r²SCAN gives monoclinic Ba5Ca intermetallic in C2/m a second-order elastic constant C11 of 14.1 GPa, a second-order elastic constant C12 of 7.2 GPa, a second-order elastic constant C13 of 6.0 GPa, a second-order elastic constant C22 of 13.5 GPa, a second-order elastic constant C23 of 7.9 GPa and a second-order elastic constant C33 of 13.4 GPa.
r²SCAN+rVV10 gives triclinic C9H5ClN2OS in P-1 an electron mass 12° off the [1−11] direction of 4.0 mₑ, an effective electron mass at 24° to the a* axis of 4.4 mₑ and an electron mass 8° off the [011] direction of 11 mₑ.